Within r2SCAN + T-matrix and Boltzmann transport, iron replacing silicon in zinc-blende SiC (1 × 10²⁰ cm⁻³ defects in the +1 charge state, 1 unpaired electron each, excluding scattering by free carriers) (remark: this method missed its lab check on dopants that give free carriers; the defect's scattering is probably a little low; leaves out scattering by the defect's spin or reorientation; may not be converged in the phonon mesh) is found to have a lattice thermal conductivity at 300 K (with only the defect's force-constant change) of 365 W/(m K).